compound & symmetry & functional & remark & alloy formation enthalpy from the Fd-3m parent compounds Mg$_{2}$SiO$_{4}$ and Mg$_{2}$GeO$_{4}$ [meV atom⁻¹] \\
\hline
ordered Mg$_{2}$Si$_{0.5}$Ge$_{0.5}$O$_{4}$ & No. 216 & DFT-HSE06 & doubtful: it includes the strain energy of another functional's geometry & 4.417 \\